Computed values

monoclinic Y₃Ge₂Si₂(0 0 1) slab (C2/m), t_film = 20.0 Å by HSE06 -> calculated energy band gap 0.00 eV
rhombohedral Sr₄Te₃ (R-3m), neutral interstitial Te, supercell size: 28 atoms by r²SCAN+D3(BJ) -> net spin magnetisation per cell 0.002 μB, highest spin magnetic moment among all atomic sites 0.005 μB
HfCoNi4 (F-43m), Au substituting for Ni, 1 in 16 by r2SCAN -> energy of substitution 0.61 eV
Mg2HgSe2Te (Cmc21) by SevenNet-0 (machine-learned potential) -> mean atomic volume 30.2 Å³ per atom
monoclinic ZrTa₅Ru₆(0 0 1) slab (P2/m), t_film = 13.6 Å by r²SCAN+SOC (remark: doubtful: it includes the strain energy of another functional's geometry) -> specific surface energy 2.33 J/m²
rhombohedral NbCo₂Ni(0001) slab (R-3m), t_film = 6.2 Å by PBEsol+SOC -> work function 4.93 eV
cubic Cr₄GeSe₈ (F-43m) by HSE06 -> N(E) within ~0.4 eV of E_F 0.185 states/eV per atom, electron spin polarization in an energy window around E_F 59.73 %, highest spin magnetic moment among all atomic sites 3.135 μB
orthorhombic MgGaNO(1 0 0) slab (Pca2₁), t_film = 14.0 Å by r2SCAN -> E_vac − E_VBM 5.14 eV
CeSF (P4/nmm), (001) surface, 13.8 Å film by HSE06 (remark: doubtful: the cells may be in different spin or electronic states, so their differences needn't come from the stated change) -> highest spin magnetic moment among all atomic sites 0.958 μB
tetragonal Pt₂AuCu₅ (I4/mmm) by LDA -> N(E) within ~0.4 eV of E_F 0.424 states/eV per atom
TaVAl6 (P4/mmm), Ge substituting for Al (next to 8 Al and 4 V), 16.7% Ge by SCAN -> N(E) within ~0.4 eV of E_F 0.442 states/eV per atom
tetragonal Li₂TlCl₃ (P-4m2) by HISS -> calculated energy band gap 5.20 eV
orthorhombic Mn₂SnS₄ (Cmmm), P at the S position (5-fold site), site fraction 1/16 by r²SCAN+rVV10 (remark: doubtful: it includes the strain energy of another functional's geometry) -> energy of substitution 2.34 eV
tetragonal ordered In₀.₁₂₅Ga₀.₆₂₅Al₀.₂₅N (P-4m2), Si at the N position (next to 1 Al and 3 Ga), site fraction 1/16 by optB86b-vdW (remark: doubtful: it includes the strain energy of another functional's geometry) -> energy of substitution 5.37 eV
Sc8P3Te3S (R-3m) by PBEsol -> N(E) within ~0.4 eV of E_F 0.517 states/eV per atom
trigonal ordered Na₀.₅Li₀.₅BeAs(11-20) slab (P-3m1), t_film = 3.8 Å by LDA -> E_vac − E_VBM 4.34 eV